DFT results

Within r2SCAN meta-GGA, a neutral Co-on-W antisite (Co(W)) in orthorhombic CoRh2W [Ama2] (supercell of 32 atoms) is found to have a density of electronic states g(E) within roughly 0.4 eV on either side of the Fermi level of 0.589 states/eV per atom, a spin polarisation in the vicinity of the Fermi level of -14.83 % and a maximum local spin moment of 2.271 μ_B.
Within HSE06 hybrid DFT, the (100) surface of Sc3Pt2Al [Immm] (7.1 Å film) is found to have a calculated E_g of 0.00 eV.